Calculated properties

Q: What does r2SCAN give for the (100) facet of AuCoCu4Sn6 [C2/m] (12.5 Å thick film)?
A: The mean distance to the nearest neighbour is 2.570 Å, the distance between the film's outermost nuclei is 11.46 Å and the shortest distance between two atoms is 2.481 Å.

Task: estimate the r2SCAN result for the (10-11) facet of AgPt4 [R-3m] (9.5 Å thick film).
Answer: mean distance to the nearest neighbour 2.700 Å, distance between the film's outermost nuclei 8.630 Å and shortest distance between two atoms 2.657 Å

Task: estimate the PBEsol result for the (100) facet of Hg4S5Zn [I-4m2] (4.1 Å thick film).
Answer: mean distance to the nearest neighbour 2.391 Å, distance between the film's outermost nuclei 2.496 Å and shortest distance between two atoms 2.243 Å

Q: What does r2SCAN+D3(BJ) give for a sheet of 4H(a)-tantalum diselenide (4 monolayers)?
A: The mean distance to the nearest neighbour is 2.592 Å, the height between the outermost atoms is 22.59 Å and the mean spacing of the layers is 6.422 Å.

Task: estimate the r2SCAN result for the (010) facet of C6Hf5Sc [C2/m] (4.9 Å thick film).
Answer: mean distance to the nearest neighbour 2.260 Å, distance between the film's outermost nuclei 3.228 Å and shortest distance between two atoms 2.235 Å

Task: estimate the r2SCAN result for the (100) facet of GePdPt [P4/nmm] (3.8 Å thick film).
Answer: mean distance to the nearest neighbour 2.470 Å, distance between the film's outermost nuclei 1.970 Å and shortest distance between two atoms 2.461 Å

Q: What does HSE06 give for the (100) surface of CsCdInP2 [C2/m] (6.8 Å film)?
A: The mean distance to the nearest neighbour is 2.744 Å, the distance between the film's outermost nuclei is 4.606 Å and the shortest distance between two atoms is 2.526 Å.

Task: estimate the r2SCAN result for the (11-20) facet of In4NP3 [P3m1] (6.0 Å thick film).
Answer: mean distance to the nearest neighbour 2.368 Å, distance between the film's outermost nuclei 4.643 Å and shortest distance between two atoms 2.063 Å